First-principles data

ScAl2BN4 (R3m) by PBEsol (remark: doubtful) => conduction-band effective mass 2.65 m_e